Computed values

Within PBE0-D3(BJ)//ωB97X-D3(BJ), the gas-phase dissociative ionization e⁻ + S2 → S⁺ + S + 2 e⁻ (parent molecule: disulfur) (remark: not checked against measurements) is found to have a thermodynamic threshold (T = 0 K) of 14.99 eV.

the gas-phase dissociative ionization e⁻ + Ga(OiPr) → Ga⁺ + OiPr + 2 e⁻ was studied in ωB97M-V//ωB97X-D3(BJ) (remark: not checked against measurements), where its thermodynamic threshold (T = 0 K) equals 10.01 eV.

the gas-phase DEA channel (CF3)2CHOH + e⁻ → CF3CHCF3⁻ + OH (parent molecule: hexafluoroisopropanol) was studied in PBE0-D3(BJ)//ωB97X-D3(BJ) (remark: not checked against measurements), where its thermodynamic threshold (T = 0 K) equals 1.46 eV.

Within CCSD(T)//ωB97X-D3(BJ), the gas-phase DEA channel HSCH2CH2SH + e⁻ → HSCHCH2SH⁻ (as loosely bound fragments) + H (parent molecule: 1,2-ethanedithiol) (remark: not checked against measurements) is found to have a thermodynamic threshold (T = 0 K) of 1.52 eV.

the gas-phase ion-pair formation e⁻ + BHEt2 → BEt2⁺ + H⁻ + e⁻ was studied in r²SCAN-D4//ωB97X-D3(BJ) (remark: not checked against measurements), where its thermodynamic threshold (T = 0 K) equals 9.48 eV.

Within ωB97M-V//ωB97X-D3(BJ), the gas-phase dissociative ionization e⁻ + BH2I → BH2⁺ + I + 2 e⁻ (remark: not checked against measurements) is found to have a thermodynamic threshold (T = 0 K) of 11.83 eV.

the gas-phase dissociative electron attachment e⁻ + InCl3(thf) → InCl2(thf)⁻ + Cl (thf: tetrahydrofuran) was studied in PBE0-D3(BJ)//ωB97X-D3(BJ) (remark: not checked against measurements), where its thermodynamic threshold (T = 0 K) equals 1.14 eV.

Within PBE0-D3(BJ)//ωB97X-D3(BJ), the OH⁻ + SiCl2(OH) fragmentation channel in DEA to gaseous SiCl2(OH)2 (remark: not checked against measurements) is found to have a thermodynamic threshold (T = 0 K) of 3.84 eV.

Within PBE0-D3(BJ)//ωB97X-D3(BJ), the gas-phase dissociative electron attachment e⁻ + SnHMe3 → SnMe3⁻ + H (remark: not checked against measurements) is found to have a thermodynamic threshold (T = 0 K) of 1.65 eV.

dissociative electron attachment to gas-phase SnH(NH2)3 yielding H⁻ and Sn(NH2)3 was studied in PBE0-D3(BJ)//ωB97X-D3(BJ) (remark: not checked against measurements), where its thermodynamic threshold (T = 0 K) equals 2.22 eV.

the gas-phase dissociative electron attachment e⁻ + LaCl2Br → LaClBr + Cl⁻ was studied in ωB97M-V//ωB97X-D3(BJ) (remark: not checked against measurements), where its thermodynamic threshold (T = 0 K) equals 1.83 eV.

Within ωB97M-V//ωB97X-D3(BJ), the gas-phase dissociative electron attachment e⁻ + CrO2HEt → Cr(O)HEt + O⁻ (remark: not checked against measurements; unsure, as CCSD(T) disagrees; the double hybrid and the other functionals disagree) is found to have a thermodynamic threshold (T = 0 K) of 3.29 eV.

the gas-phase dissociative electron attachment e⁻ + Bi(vinyl)3 → Bi(vinyl)2 + C2H3⁻ was studied in r²SCAN-D4//ωB97X-D3(BJ) (remark: not checked against measurements), where its thermodynamic threshold (T = 0 K) equals 1.66 eV.

Within B2GP-PLYP-D3(BJ)//ωB97X-D3(BJ), the gas-phase dissociative ionization e⁻ + ReO(NMe2) → ReO⁺ + NMe2 + 2 e⁻ (remark: not checked against measurements; a ground state's spin is unsure) is found to have a thermodynamic threshold (T = 0 K) of 12.87 eV.

Within B2GP-PLYP-D3(BJ)//ωB97X-D3(BJ), the gas-phase ion-pair formation e⁻ + Ru(allyl)I(CO)3 → Ru(allyl)I(CO)2⁻ + CO⁺ + e⁻ (remark: not checked against measurements) is found to have a thermodynamic threshold (T = 0 K) of 13.54 eV.

the electron-induced dipolar dissociation of gaseous Zr(SiH3)Cl3 into Cl⁻ and rearranged Zr(SiH3)Cl2⁺ was studied in B2GP-PLYP-D3(BJ)//ωB97X-D3(BJ) (remark: not checked against measurements), where its thermodynamic threshold (T = 0 K) equals 8.68 eV.